{"formula": "brownmillerite (Ca₂FeAlO₅)", "case": "wavelength: 589", "xc": "HSE06", "n(589 nm, HSE06)": 1.90, "birefringence Δn (λ = 589 nm, HSE06 bands)": 0.103}